Computed values

With r2SCAN+rVV10, we obtain for Ca4AsNTe (Cmcm) an electron effective mass of 0.35 m_e.